Calculations on P-3m1 Ag2F(10-10) on F-43m ZnSe(110) with r2SCAN+rVV10 (remark: this method failed a lab check: work of separation) yield an interface separation energy of 1.16 J/m^2.

With r2SCAN+rVV10, we obtain for Pm-3m CoAl(111) on R-3m MgAl2Se4(0001) (remark: this method failed a lab check: work of separation) an interface separation energy of 1.18 J/m^2.

With r2SCAN+rVV10, we obtain for P4/mmm MnAl(101) on I-42d ZnCN2(100) (remark: this method failed a lab check: work of separation) an interface separation energy of 0.820 J/m^2.

With r2SCAN+rVV10, we obtain for P63/mmc BN(0001) on P42/mnm MnO2(101) an interface separation energy of 0.385 J/m^2, a shortest interfacial contact distance of 2.81 Å and an interface dipole barrier of -0.343 eV.

Calculations on a ZrO2(110) [Pca2_1]/SrBi2O4(100) [C2/m] junction with r2SCAN+rVV10 yield an interface separation energy of 0.767 J/m^2, a shortest interfacial contact distance of 2.16 Å and an interface dipole barrier of 1.29 eV.

With r2SCAN+rVV10, we obtain for Pbcn W2C(010) on Pm-3m TbMg(111) an interface separation energy of 4.24 J/m^2 and a shortest interfacial contact distance of 2.17 Å.

Calculations on R-3m Bi2Se3(0001) on Fm-3m ZrO2(111) with r2SCAN+rVV10 yield an interface separation energy of 0.291 J/m^2, a shortest interfacial contact distance of 3.11 Å and an interface dipole barrier of -0.0944 eV.

Calculations on an Ag3PO4(100) [P-43n]/InN(11-20) [P6_3mc] junction with r2SCAN+rVV10 yield an interface separation energy of 1.61 J/m^2, a shortest interfacial contact distance of 2.17 Å and an interface dipole barrier of 0.306 eV.

With r2SCAN+rVV10, we obtain for a Gd2BiO2(001) [I4/mmm]/FeNi3(100) [Pm-3m] junction an interface separation energy of 2.95 J/m^2, a shortest interfacial contact distance of 2.87 Å and a ΔΦ (film relative to the substrate) of -0.894 eV.

With r2SCAN+rVV10, we obtain for a SrHfO3(010) [Pnma]/GaAs(100) [F-43m] junction, lattice match 2 an interface separation energy of 1.38 J/m^2, a shortest interfacial contact distance of 1.88 Å and an interface dipole barrier of -0.637 eV.

With r2SCAN+rVV10, we obtain for a PbTe(111) [Fm-3m]/InP(111)A [F-43m] junction, lattice match 3 an interface separation energy of 0.912 J/m^2, a shortest interfacial contact distance of 2.71 Å and an interface dipole barrier of -0.247 eV.

With r2SCAN+rVV10, we obtain for C2/c GdNbO4(010) on P21/c La2SiO5(100) an interface separation energy of 1.11 J/m^2, a shortest interfacial contact distance of 2.37 Å and an interface dipole barrier of 1.53 eV.

Calculations on a CaF2(110) [Fm-3m]/AlF3(10-14) [R-3c] junction with r2SCAN+rVV10 yield an interface separation energy of 1.35 J/m^2, a shortest interfacial contact distance of 1.77 Å and an interface dipole barrier of -4.12 eV.

With r2SCAN+rVV10, we obtain for an Al(100) [Fm-3m]/Ba3In2O6(001) [I4/mmm] junction (remark: this method failed a lab check: work of separation) an interface separation energy of 1.58 J/m^2.

With r2SCAN+rVV10, we obtain for a TiO2(100) [P4_2/mnm]/AlF3(01-12) [R-3c] junction an interface separation energy of 1.20 J/m^2, a shortest interfacial contact distance of 1.89 Å and an interface dipole barrier of -2.53 eV.

With r2SCAN+rVV10, we obtain for Ag(001) bonded to PbO(001) (remark: this method failed a lab check: a work of adhesion's change between two substrates) a work of interfacial separation per unit area of 0.620 J/m^2, a metal–substrate work of adhesion Wa (not exceeding 2σ_metal) of 0.622 J/m^2 and a wetting angle θ of 121 deg.

Calculations on a Ta4AlC3(0001) [P6_3/mmc]/WC(10-11) [P-6m2] junction with r2SCAN+rVV10 yield an interface separation energy of 5.27 J/m^2, a shortest interfacial contact distance of 2.35 Å and a ΔΦ (film relative to the substrate) of 0.736 eV.

Calculations on P21/c ZrO2(111) on P-421m AgYTe2(100) with r2SCAN+rVV10 yield an interface separation energy of 0.672 J/m^2, a shortest interfacial contact distance of 2.14 Å and an interface dipole barrier of -1.29 eV.

With r2SCAN+rVV10, we obtain for Pm-3m Ni3Si(100) on Fm-3m Cu(100), fit 2 an interface separation energy of 5.00 J/m^2, a shortest interfacial contact distance of 2.48 Å and a ΔΦ (film relative to the substrate) of 0.363 eV.

Calculations on a MgTiO3(0001) [R-3]/AlSb(111)B [F-43m] junction with r2SCAN+rVV10 yield an interface separation energy of 1.51 J/m^2, a shortest interfacial contact distance of 1.81 Å and an interface dipole barrier of -2.46 eV.

Calculations on P63mc ZnO(11-20) on Pbcn CaNb2O6(100) with r2SCAN+rVV10 yield an interface separation energy of 1.38 J/m^2, a shortest interfacial contact distance of 2.02 Å and an interface dipole barrier of 3.69 eV.

Calculations on a Ba2ZrO4(001) [I4/mmm]/PbTe(100) [Fm-3m] junction with r2SCAN+rVV10 yield an interface separation energy of 0.505 J/m^2, a shortest interfacial contact distance of 2.24 Å and an interface dipole barrier of -1.63 eV.

With r2SCAN+rVV10, we obtain for a Ge(110) [Fd-3m]/GaAs(110) [F-43m] junction an interface separation energy of 2.10 J/m^2, a shortest interfacial contact distance of 2.43 Å and an interface dipole barrier of 0.140 eV.

With r2SCAN+rVV10, we obtain for I-43d Bi4Ge3O12(110) on F-43m AlSb(110) an interface separation energy of 0.953 J/m^2, a shortest interfacial contact distance of 1.71 Å and an interface dipole barrier of -0.172 eV.